DFT results

r2SCAN predicts that rhombohedral RbAsF₆ (rubidium hexafluoroarsenate(V)) (R-3, rhombohedral) has a square root of the c-axis mean-square displacement (MSD) of Rb at 298 K of 0.167 Å, an rms displacement of Rb perpendicular to c at 298 K of 0.157 Å, a square root of the c-axis mean-square displacement (MSD) of As at 298 K of 0.155 Å, an rms displacement of As perpendicular to c at 298 K of 0.124 Å, a square root of the c-axis mean-square displacement (MSD) of F at 298 K of 0.200 Å and an rms displacement of F perpendicular to c at 298 K of 0.170 Å.
r2SCAN+U gives double perovskite TiMnLa₂O₆ a u_rms(La) along a at 298 K of 0.076 Å, a La rms displacement from equilibrium along b, ⟨u_b²⟩^(1/2), at 298 K of 0.077 Å, a square root of the c-axis mean-square displacement (MSD) of La at 298 K of 0.076 Å, a u_rms(Mn) along a at 298 K of 0.072 Å, a Mn rms displacement from equilibrium along b, ⟨u_b²⟩^(1/2), at 298 K of 0.073 Å and a square root of the c-axis mean-square displacement (MSD) of Mn at 298 K of 0.073 Å.